crystal	space group	case	experiment	functional	theoretical band gap [eV]
copper aluminum telluride	P3m1	-1% biaxial strain parallel to (0001)	unstrained CuAlTe2 (I-42d): band gap 2.06 eV	B3PW91	0.56
PbHfBa2O6	P4/mmm	uniaxially strained by -1.2% along [001]	-	GGA-PBEsol	0.43